{"compound": "WTiTe3Se", "system": "sheet", "method": "DFT-LDA", "remark": "doubtful: it includes the strain energy of another functional's geometry", "mixing energy relative to isostructural WTiTe4 and WTiSe4 sheets [meV atom⁻¹]": -15.35}